Computed values

Q: What does DFT-PBEsol give for the band of the umbrella of CH3 bonded to C (mixed with the wag of CH2 bonded to C and N; 2 modes per cell) at the reacting site after the step O-H* + SiMe3(NEt2) → O-SiMe2(NEt2)* + CH4 on amorphous SiO₂ with 4.1 OH/nm² (1.5 nm² cell) (remark: such values missed their lab check in r2SCAN+rVV10; one small patch, and a learned potential made the glass; the product may have lower forms)?
A: The harmonic freq. (intensity-weighted avg.) is 1336 1/cm.